First-principles data

Compound  Space group  Theory  Superconducting gap Δ [meV]  Superconducting gap spread [%]  Superconducting London penetration depth [nm]  Coherence length in the superconducting state [nm]  Electronic specific heat coefficient γ including electron-phonon enhancement [mJ/(K² mol of formula units)]  Fermi-level density of states g(EF) summed over spin [per eV per atom]
BaAl₂Si₂  No. 63  DFT-r2SCAN  0.061  200  110  1300  2.8  0.16
HfTe₃  No. 11  DFT-r2SCAN  0.54  150  90  120  5.8  0.35